First-principles data

Within ωB97M-V/SMD//B3LYP-D4 with 12 explicit outer waters, the [In(HO2)(H2O)5]2+ cation in aqueous media (octahedral, singlet, ligand bound by 1 O, protonated at O; ligand, in any protonation state: peroxide) is found to have a total IAO charge of the explicit outer hydration shell of 0.69 e.

[Cu(HS)(H2O)](aq) (linear, singlet; ligand, in any protonation state: sulfide) was studied in ωB97M-V/SMD//B3LYP-D4 with 12 explicit outer waters, where its total IAO charge of the explicit outer hydration shell equals 0.06 e.

Within ωB97M-V/SMD//B3LYP-D4 with 12 explicit outer waters, [CeCl2(OH)(H2O)5](aq) (dodecahedral, doublet) is found to have a total IAO charge of the explicit outer hydration shell of -0.06 e.

[Ni(H3SiO4)(H2O)5]⁺ dissolved in water (octahedral, triplet, ligand bound by 1 O, protonated at O ×3; ligand, in any protonation state: silicate) was studied in ωB97M-V/SMD//B3LYP-D4 with 12 explicit outer waters, where its total IAO charge of the explicit outer hydration shell equals 0.38 e.

aqueous [Y(SO4)(H2O)7]⁺ (square antiprismatic, singlet, ligand bound by 1 sulfuryl O; ligand, in any protonation state: sulfate) was studied in ωB97M-V/SMD//B3LYP-D4 with 12 explicit outer waters, where its total IAO charge of the explicit outer hydration shell equals 0.33 e.

[MoO3(C9H6NO)(OH)]²⁻ dissolved in water (octahedral, singlet, ligand bound by 1 phenolic O and 1 ring N; ligand, in any protonation state: 8-hydroxyquinolinate) was studied in ωB97M-V/SMD//B3LYP-D4 with 12 explicit outer waters, where its total IAO charge of the explicit outer hydration shell equals -0.62 e.

aqueous [Ce(C2H3O2)(H2O)7]²⁺ (tricapped trigonal prismatic, doublet, ligand bound by 2 carboxyl O; ligand, in any protonation state: acetate) was studied in ωB97M-V/SMD//B3LYP-D4 with 12 explicit outer waters, where its total IAO charge of the explicit outer hydration shell equals 0.44 e.

Within ωB97M-V/SMD//B3LYP-D4 with 12 explicit outer waters, [Ce(HPO4)(H2O)8]⁺ dissolved in water (tricapped trigonal prismatic, doublet, ligand bound by 1 phosphoryl O, protonated at phosphoryl O; ligand, in any protonation state: phosphate) is found to have a total IAO charge of the explicit outer hydration shell of 0.23 e.

aqueous [CdCl4]²⁻ (tetrahedral, singlet) was studied in ωB97M-V/SMD//B3LYP-D4 with 12 explicit outer waters, where its total IAO charge of the explicit outer hydration shell equals -0.46 e.

[Pb(C5H7O2)(H2O)3]⁺ dissolved in water (roughly square pyramidal, singlet, ligand bound by 2 carbonyl O; ligand, in any protonation state: acetylacetonate) was studied in ωB97M-V/SMD//B3LYP-D4 with 12 explicit outer waters, where its total IAO charge of the explicit outer hydration shell equals 0.11 e.

Within ωB97M-V/SMD//B3LYP-D4 with 12 explicit outer waters, [Ca(C2H6O7P2)(H2O)5](aq) (capped trigonal prismatic, singlet, ligand bound by 2 phosphoryl O, protonated at alcohol O and phosphoryl O ×2; ligand, in any protonation state: 1-hydroxyethane-1,1-diphosphonate) is found to have a total IAO charge of the explicit outer hydration shell of -0.03 e.

Within ωB97M-V/SMD//B3LYP-D4 with 12 explicit outer waters, [Ce(C3H2O4)(OH)(H2O)6](aq) (dodecahedral, doublet, ligand bound by 1 carboxyl O; ligand, in any protonation state: malonate) is found to have a total IAO charge of the explicit outer hydration shell of -0.02 e.

aqueous [Zr(O2)(H2O)6]²⁺ (dodecahedral, singlet, ligand bound by 2 O; ligand, in any protonation state: peroxide) was studied in ωB97M-V/SMD//B3LYP-D4 with 12 explicit outer waters, where its total IAO charge of the explicit outer hydration shell equals 0.62 e.

the [Fe(C6H5O2)(H2O)4]2+ cation in aqueous media (octahedral, sextet, ligand bound by 1 phenolic O and 1 phenolic OH, protonated at coordinated phenolic O; ligand, in any protonation state: catecholate) was studied in ωB97M-V/SMD//B3LYP-D4 with 12 explicit outer waters (remark: a ligand is largely a radical, so the oxidation state is only formal), where its total IAO charge of the explicit outer hydration shell equals 0.63 e.

Within ωB97M-V/SMD//B3LYP-D4 with 12 explicit outer waters, aqueous [Ti(C10H12N2O8)(H2O)] (pentagonal bipyramidal, singlet, ligand bound by 2 amine N and 4 carboxyl O; ligand, in any protonation state: ethylenediaminetetraacetate) is found to have a total IAO charge of the explicit outer hydration shell of -0.04 e.

[TeOF5(OH)]²⁻ dissolved in water (pentagonal bipyramidal, singlet) was studied in ωB97M-V/SMD//B3LYP-D4 with 12 explicit outer waters, where its total IAO charge of the explicit outer hydration shell equals -0.30 e.

the [Fe(C6H5O3)(H2O)4]2+ cation in aqueous media (octahedral, sextet, ligand bound by 1 carbonyl O and 1 phenolic O; ligand, in any protonation state: maltolate) was studied in ωB97M-V/SMD//B3LYP-D4 with 12 explicit outer waters, where its total IAO charge of the explicit outer hydration shell equals 0.57 e.

Within ωB97M-V/SMD//B3LYP-D4 with 12 explicit outer waters, [Hf(O2)(OH)3(H2O)2]- (solvent: water) (pentagonal bipyramidal, singlet, ligand bound by 2 O; ligand, in any protonation state: peroxide) is found to have a total IAO charge of the explicit outer hydration shell of -0.39 e.

Within ωB97M-V/SMD//B3LYP-D4 with 12 explicit outer waters, [SbF6]- (solvent: water) (octahedral, singlet) is found to have a total IAO charge of the explicit outer hydration shell of -0.12 e.

Within ωB97M-V/SMD//B3LYP-D4 with 12 explicit outer waters, [MoO2(C6H5O3)(OH)(H2O)](aq) (octahedral, singlet, ligand bound by 1 carbonyl O and 1 phenolic O; ligand, in any protonation state: maltolate) is found to have a total IAO charge of the explicit outer hydration shell of 0.09 e.

Within ωB97M-V/SMD//B3LYP-D4 with 12 explicit outer waters, [Cu(CH4N2S)(H2O)3]⁺ dissolved in water (tetrahedral, singlet, ligand bound by 1 S; ligand, in any protonation state: thiourea) is found to have a total IAO charge of the explicit outer hydration shell of 0.23 e.

aqueous [InI(H2O)5]²⁺ (octahedral, singlet) was studied in ωB97M-V/SMD//B3LYP-D4 with 12 explicit outer waters, where its total IAO charge of the explicit outer hydration shell equals 0.80 e.

aqueous [Ni(SO4)(OH)(H2O)4]⁻ (octahedral, triplet, ligand bound by 1 sulfuryl O; ligand, in any protonation state: sulfate) was studied in ωB97M-V/SMD//B3LYP-D4 with 12 explicit outer waters, where its total IAO charge of the explicit outer hydration shell equals -0.30 e.

[MoO2(C6H7O7)(OH)](aq) (octahedral, singlet, ligand bound by 1 alcohol O and 2 carboxyl O, protonated at carboxyl O ×3; ligand, in any protonation state: citrate) was studied in ωB97M-V/SMD//B3LYP-D4 with 12 explicit outer waters, where its total IAO charge of the explicit outer hydration shell equals 0.29 e.

Within ωB97M-V/SMD//B3LYP-D4 with 12 explicit outer waters, [Ca(H3SiO4)(H2O)6]⁺ dissolved in water (pentagonal bipyramidal, singlet, ligand bound by 1 O, protonated at O ×3; ligand, in any protonation state: silicate) is found to have a total IAO charge of the explicit outer hydration shell of 0.33 e.

[Al(C7H4O3)(H2O)4]⁺ dissolved in water (octahedral, singlet, ligand bound by 1 carboxyl O and 1 phenolic O; ligand, in any protonation state: salicylate) was studied in ωB97M-V/SMD//B3LYP-D4 with 12 explicit outer waters, where its total IAO charge of the explicit outer hydration shell equals 0.48 e.

Within ωB97M-V/SMD//B3LYP-D4 with 12 explicit outer waters, [Fe(C5H7O2)(H2O)4]⁺ dissolved in water (octahedral, quintet, ligand bound by 2 carbonyl O; ligand, in any protonation state: acetylacetonate) is found to have a total IAO charge of the explicit outer hydration shell of 0.26 e.

Within ωB97M-V/SMD//B3LYP-D4 with 12 explicit outer waters, aqueous [Ce(C2H4O2)(OH)(H2O)7]³⁺ (capped square antiprismatic, singlet, ligand bound by 1 carboxyl O, protonated at carboxyl O; ligand, in any protonation state: acetate) is found to have a total IAO charge of the explicit outer hydration shell of 0.73 e.

Within ωB97M-V/SMD//B3LYP-D4 with 12 explicit outer waters, [MoO2(C4H3O5)(OH)]²⁻ dissolved in water (octahedral, singlet, ligand bound by 1 alcohol O and 2 carboxyl O; ligand, in any protonation state: L-malate) is found to have a total IAO charge of the explicit outer hydration shell of -0.47 e.

Within ωB97M-V/SMD//B3LYP-D4 with 12 explicit outer waters, aqueous [RuO(NH3)(H2O)4]²⁺ (octahedral, triplet) is found to have a total IAO charge of the explicit outer hydration shell of 0.64 e.

Within ωB97M-V/SMD//B3LYP-D4 with 12 explicit outer waters, [Ta(C3H4O3)(OH)3(H2O)](aq) (octahedral, singlet, ligand bound by 1 alcohol O and 1 carboxyl O; ligand, in any protonation state: L-lactate) is found to have a total IAO charge of the explicit outer hydration shell of 0.09 e.

[Hf(C2H5O7P2)(OH)(H2O)3](aq) (pentagonal bipyramidal, singlet, ligand bound by 3 phosphoryl O, protonated at alcohol O and phosphoryl O; ligand, in any protonation state: 1-hydroxyethane-1,1-diphosphonate) was studied in ωB97M-V/SMD//B3LYP-D4 with 12 explicit outer waters, where its total IAO charge of the explicit outer hydration shell equals 0.14 e.